Calculated properties

HSE06 gives a neutral S-on-Ag antisite in BaLaAgS3 (P21/m) (24-atom cell) a calculated widest gap near the Fermi level of 1.315 eV, a calculated gap between filled and empty levels of 0.725 eV, a net spin moment of the cell of 1 μB and a largest spin moment on one atom of 0.269 μB. PBEsol predicts that Ge4LaPrPt4Sc2 (C2/m) has a calculated band gap of 0.00 eV. r²SCAN gives Er incorporated on the In sublattice in indium gallium zinc oxide (R3m) (1 in 4) a net spin moment of the cell of 3 μB and a largest spin moment on one atom of 2.947 μB. r²SCAN gives a (11-20)-oriented surface of lanthanum iron oxide (R-3c) (10.9 Å film) (remark: doubtful) a work function of 4.17 eV. r²SCAN+rVV10 gives a neutral Ni-on-Ag antisite defect in AgCu4Ni3 (Pmm2) (32-atom cell) a density of states within about 0.4 eV of the Fermi level of 0.803 states/eV per atom, a spin polarisation near the Fermi level of -51.88 %, a net spin moment of the cell of 5.731 μB and a largest spin moment on one atom of 0.588 μB. MACE-MPA-0 (machine-learned potential) predicts that In2La2O8Rb3Tl (C2/m) has a shear modulus (Hill average) of 30.58 GPa, a Young's modulus (Hill average) of 80.03 GPa, a highest zone-centre vibration of the computed cell of 453.4 cm⁻¹, a Poisson's ratio (Hill average) of 0.308, a longitudinal speed of sound in a polycrystal of 4.204 km/s and a transverse speed of sound in a polycrystal of 2.213 km/s. r²SCAN gives CsF5KMoO (Imm2) a volume of 19.3 Å³/atom. HSE06 gives RhPt4 (R-3m) (remark: doubtful: it includes the strain energy of another functional's geometry) a formation energy of 0.00 eV/atom. HSE06 gives Ga6Hf6NiPd5 (P-6) (middle pair) (remark: doubtful: it includes the strain energy of another functional's geometry) an interaction energy of the pair (negative for attraction) of -0.038 eV. r²SCAN gives Br3IK2Te (Fmm2) a transverse speed of sound in a polycrystal of 1.248 km/s and an elastic Debye temperature of 123.1 K. HSE06 gives Li incorporated on the Au sublattice in AuZr3 (P4/mmm) (1 in 8) a density of states within about 0.4 eV of the Fermi level of 0.675 states/eV per atom. PBEsol gives Ca2Ni3O8 (C2/m) a volume of 11.0 Å³/atom.